Simulation summary

Crystal  Space group  System  Method  Remark  ZPL energy for hole capture by the 0 charge state [eV]  Lattice relaxation energy for hole capture by the 0 charge state [eV]  PL band width W(300 K) for hole capture by the 0 state [eV]
trigonal Te  P3121  interstitial Ru  r2SCAN+rVV10 with HSE06 band edges  an unsure finite-size correction; a lower state may be missing; a charge may not be stable; this method missed its lab check on levels  0.38  0.06  0.13